- MgSiN2 (R3m): MACE-MPA-0 (machine-learned potential) elastic stiffness constant C44 37.77 GPa